## Y3Cu3Sb4 in I-43d
evGW0 from r2SCAN results
lowest direct quasiparticle bandgap at the evGW₀ level: 0.80 eV

## orthorhombic ordered PdGe$_{0.5}$Si$_{0.5}$ in Pmc2$_1$, #26
r²SCAN results
mean atomic volume: 15 A^3/atom

## tetragonal Bi$_2$Mo$_3$O$_{12}$ in P$\bar{4}$, #81
r2SCAN+rVV10 results
net spin moment: 0.0 μ_B/atom

## tetragonal K$_4$W$_3$O$_{10}$ in I4/mmm, #139
r²SCAN results
net spin moment: 0.0 μ_B/atom